DFT results

alpha-scandium, (101̄0) surface plane, 14.4 Å film / DFT (LDA) (remark: doubtful: it includes the strain energy of another functional's geometry) / surface formation energy: 1.3 J/m2
iron(II) sulfide, Li_Fe defect in a sheet, 5.56% Li / DFT-PBE / work function φ: 4.8 eV